crystal	symmetry	theory	refractive index at long wavelengths	electronic permittivity	refractive index at 589 nm	birefringence at long wavelengths	birefringence at 589 nm	Abbe number
C12H8N4O14Pr2	C2/c	r²SCAN+rVV10 shifted to the HSE06 gap	1.70	2.88	1.73	0.220	0.243	28